Formula, Symmetry, Case, measured, Functional, Result
fcc Co (1 1 1), -, 12.2 Å thick film, "Co (fcc, Fm-3m): work function 5 eV", optB88-vdW, vacuum work function 5.0 eV
trigonal SSeSn, P3m1, "tin-site antimony (next to 6 Se), with 25% antimony", -, PBE+D3(BJ), computed HOMO-LUMO energy gap ΔE_HL 0.000 eV
EuGe2-type CaSi2 (11-20), P-3m1, 9.7 Å thick film, -, DFT (LDA), D(E) averaged from about 0.2 eV below to about 0.2 eV above E_F 0.267 states/eV per atom
trigonal AsIn3P2 (11-20), P3m1, 6.3 Å thick film, -, HSE06@PBE, computed smallest direct gap 1.509 eV